DFT results

Formula & Space group & System & Functional & Remark & ¹⁷O Fermi contact term [MHz] & Electron–nuclear dipolar coupling constant T for ¹⁷O (A∥ = A$_{iso}$ + 2T) [MHz] & eQV_zz/h at the ¹⁷O nucleus [MHz] & net unpaired spin inside the atomic Voronoi polyhedron [electrons] \\
\hline
monoclinic HfO2 & P21/c & Si on Hf's site next to a vacancy of O, charge +1, spin 1/2, on the O site with 3 Hf at a mean 2.08 Å, about C1 symmetry, nucleus: O with 4 Hf at 2.11 to 2.30 Å, 2.11 Å from the atom with the most spin & DD-PBE0 on HSE06 geometries & this charge is never the stable one & -12.0 & -1.82 & -0.62 & 0.013 \\
α-quartz SiO2 & P3221 & Sn on Si's site next to a vacancy of O, charge +1, spin 1/2, about C1 symmetry, nucleus: O with 1 Si at 1.60 Å and 1 Sn at 1.94 Å, 1.94 Å from the atom with the most spin & PBEsol on HSE06 geometries & this charge is never the stable one & -71.0 & -13.5 & -5.78 & 0.087 \\